DFT results

| compound | system | functional | remark | result |
|---|---|---|---|---|
| amorphous InGaZnO4 | one Ar atom | transition-state theory on r2SCAN on r2SCAN+rVV10 geometries | not checked against measurements; a learned potential made the glass; uncertain by an order of magnitude or more; a real film may be far more permeable; in some cells the gas only turns or shifts at the saddle, or the barrier is only a lower bound for its path, or a lower path may be missing, or the top is approximate, as no saddle converged, or one of the path's saddles is unconfirmed, so the barrier may be too low | log10 of the permeability in mol/(m s Pa) (dilute gas, 25 °C, median over 5 cells) -89.8; log10 of the permeability in mol/(m s Pa) (dilute gas, 200 °C, median over 5 cells) -61.9; log10 of the permeability in mol/(m s Pa) (dilute gas, 400 °C, median over 5 cells) -47.8 |
| amorphous-phase Al2O3 | one triplet O2 molecule, at the bottleneck of one simulation cell, centered 1.27 Å from the nearest atom of the unperturbed glass, shortest guest–host contact O···O 2.14 Å | transition-state theory on r2SCAN+rVV10 | not checked against measurements; a learned potential made the glass; bonds of the glass change; the search can miss sites where the gas takes an electron or reacts; for the intact gas, which may also react with the glass; the gas only turns or shifts at the saddle; the gas is partly an ion, which semilocal DFT favours; the barrier is only a lower bound for its path; a lower path may be missing; uncertain by an order of magnitude or more; a real film may be far more permeable | log10 of the permeability in mol/(m s Pa) (that cell's, dilute gas, 25 °C) -97.1; log10 of the permeability in mol/(m s Pa) (that cell's, dilute gas, 200 °C) -67.0; log10 of the permeability in mol/(m s Pa) (that cell's, dilute gas, 400 °C) -51.7 |